{"formula": "EtSH adsorbed on bare Cu(111)", "case": "coverage 1.14 per nm², intact", "xc": "rev-vdW-DF2", "shortest bond from adsorbate S to surface Cu [Å]": 2.36}